Formula; Symmetry; Method; Effective mass of electrons [m_0]
In3GaAl2N6; Cm; DFT (PBEsol); 0.14